First-principles data

| crystal | symmetry | case | functional | remark | result |
|---|---|---|---|---|---|
| monoclinic Au$_{3}$Ag$_{3}$In$_{2}$ | P2, No. 3 | V$_{Ag}^{0}$ (site 1 of 3), 32-atom host supercell, chemical potentials taken from the elemental phases | r²SCAN+D3(BJ) | doubtful: it includes the strain energy of another functional's geometry | E$_{form}$ 0.60 eV |
| α-quartz beryllium fluoride (0001) surface | - | 8.8 Å thick | HSE06@PBE | - | ionization potential (IP) 11.55 eV |